Computed values

CuIn5S8 (P-42m, #111) by r2SCAN => formation energy -0.70 eV/atom
Sc3RuC4 (Immm) by r2SCAN => root-mean-square Fermi velocity 3.38 10⁵ m/s, plasma frequency along a 2.88 eV, plasma frequency along b 3.62 eV, plasma frequency along c 1.70 eV
Sr3TaAs3O (Pnma), temperature: 300, mass of: Sr, mass: 137.3 by Boltzmann equation in r²SCAN+rVV10, with Sr's mass set to 137.3 => share of the lattice thermal conductivity that is tunnelling between modes at 300 K by the Boltzmann equation in r2SCAN, with one element's mass changed 4.49 %, share of the heat-carrying phonons' scattering that is by four-phonon collisions at 300 K by the Boltzmann equation in r2SCAN, with one element's mass changed 5.1 %, free path beyond which half of the heat is carried at 300 K by the Boltzmann equation in r2SCAN, with one element's mass changed 34.1 nm, lattice thermal conductivity along a at 300 K by the Boltzmann equation in r2SCAN, with one element's mass changed 3.67 W/(m K), lattice thermal conductivity along b at 300 K by the Boltzmann equation in r2SCAN, with one element's mass changed 3.40 W/(m K), lattice thermal conductivity along c at 300 K by the Boltzmann equation in r2SCAN, with one element's mass changed 2.09 W/(m K)
Sc3Mo4 (R-3m, #166), (11-26) surface by r2SCAN => work function 3.37 eV
Y6BeSe5 (C2/m) by r2SCAN => phonon-limited resistivity at 300 K 30.7 μΩ cm
Ba3CrS5 (P63/mcm), (10-10) surface by r2SCAN => work function 1.93 eV
Sm2InGe2 (P4/mbm, #127) by r2SCAN => phonon-limited resistivity at 300 K along the best direction 35.71 μΩ cm
antiperovskite Ca3GeN by r²SCAN, for the best-conducting or the mean polarisation (remark: above a zero of ε1 at 1.52 eV that is too damped to count) => energy of the lowest plasmon for the best-conducting or the mean polarisation 6.59 eV
Li4Fe3Ti3Sn2O16 (Cm, #8) by r²SCAN+U => volume 10.6 Å³/atom
NbWB3 (Cmcm) by the Boltzmann equation for a metal (r²SCAN, scaled by Ziman's formula, with PBEsol's spin-orbit correction) => phonon-limited resistivity at 77 K by Ziman's formula in r2SCAN, with any correction for spin-orbit coupling 2.62 μΩ cm
CsCl-type LaAg, (211) surface by r2SCAN => work function 2.85 eV
Ti3Al3C (Fd-3m, #227), (111) surface by r2SCAN => surface energy 1.64 J/m2
BaSrMgWO6 (F-43m, #216) by r²SCAN+rVV10 => bulk modulus 145 GPa
Cu2MgGeSe4 (I-42m, #121) by r²SCAN's bands fitted to HSE06's (with spin-orbit coupling) => band gap of the bands used, in HSE06 with spin-orbit coupling 1.15 eV
ordered ZnSe0.5S0.5 (P-4m2, #115) by r2SCAN => electronic permittivity by r2SCAN 5.91
wurtz-stannite Cu2HgSiS4 by r²SCAN+rVV10 => net magnetic moment 0.00 μB/atom